copper zinc oxide Cu2ZnO4 (I41/amd, #141) by HSE → κph at room temperature along the most thermally conductive direction, from the BTE at the HSE06 level 38.56 W/m·K
Sn2Sb2Se5 (Pnma, #62) by r²SCAN → K0 21 GPa
copper manganese selenide Cu2MnSe4 (P-3m1, #164) by r²SCAN → maximum local magnetic moment 3.93 Bohr magnetons, magnetisation μ0M 0.29 T, abs((N_↑ − N_↓)/(N_↑ + N_↓)) at EF 71 %, energy of the lowest non-ferromagnetic order relative to the ferromagnetic state 9 meV per magnetic atom
hafnium vanadium oxide HfVO4 (P2/c, #13) by r²SCAN+U with independent particles and r²SCAN+U's gap, at long wavelengths → zero-frequency birefringence at the independent-particle level 0.164, static refractive index in the independent-particle approximation 2.45
alpha-NbO2 (I41/a) by r²SCANh → theoretical minimum direct band gap 1.48 eV, theoretical band gap in the presence of spin-orbit coupling 1.38 eV, D_calc 5.92 g cm⁻³, signed distance to the hull of all other phases (positive above) -28 meV per atom; vs measured: band gap = 0.88 eV, density = 5.951 g/cm³ (tetragonal, 298 K, X-ray density)
SrCdF4 (I41/a), (112) surface by r²SCAN → ionization energy 8.1 eV
AgPd3S4 (P42/m) by HSE → theoretical energy gap 0.0 eV
tetragonal LaVO4 (I41/amd) by r²SCAN → largest principal value of the r2SCAN BTE lattice thermal conductivity tensor at room temperature 9.96 W/m·K